## Cs adatom on free-standing DV-graphene with 4 rim C atoms exchanged for N, where it lands
r²SCAN+rVV10 results
remark: the spin state depends on the k-mesh
μ_Cs (Hirshfeld): 0.01 μ_B
net spin moment: 0.99 μ_B

## one Cs atom on free-standing pristine monolayer 1H-WS2, where it lands
r²SCAN+rVV10 results
remark: the spin state depends on the k-mesh
μ_Cs (Hirshfeld): 0.00 μ_B
net spin moment: 1 μ_B